DFT results

compound  symmetry  case  method  remark  result
ScGa2BP4  Pm  -  PBE  -  formation energy -0.30 eV/atom
tetragonal CrHfCN  P4/mmm, no. 123  -  PBE  -  density of states within about 0.2 eV of the Fermi level 0.421 states/eV per atom; mean Fermi velocity 4.144 10⁵ m/s; spin polarisation near the Fermi level 46.12 %; largest spin moment on one atom 2.364 μB
trigonal CoIr  P-3m1, no. 164  -  PBEsol  -  computed band gap 0.00 eV
cubic NaLaZr2O6  Fm-3m, no. 225  -  HSE06@PBE  -  computed band gap 4.75 eV
orthorhombic SrRuSe3  Imma, no. 74  -  r2SCAN  doubtful: it includes the strain energy of another functional's geometry  formation energy -0.80 eV/atom
tetragonal YOCl  P4/nmm, no. 129  +3% (110) biaxial strain  PBE  without LO-TO splitting  highest zone-center phonon 517 cm-1
monoclinic W2Mo2Te5SSe2  Cm, no. 8  +2.4% (100) biaxial strain  r²SCAN+rVV10  -  volume 24.3 Å³/atom
rocksalt HfN  Fm-3m, no. 225  -  PBE  without LO-TO splitting  highest zone-center phonon 485 cm-1
rhombohedral Li2BiNbO6  R-3, no. 148  -  PET-OMat-S (machine-learned potential)  -  volume 11.7 Å³/atom
trigonal BaCd2P2  P-3m1, no. 164  +1.6% (0001) biaxial strain  LDA  -  electron effective mass 0.13 m_e
orthorhombic Hf2ZrMoO8  Amm2, no. 38  -  PBE  -  volume 11.0 Å³/atom
monoclinic AlBNP  Cm, no. 8  uniaxial strain ε = +0.5% along [001]  PET-OMAD-S (machine-learned potential)  -  volume 11.8 Å³/atom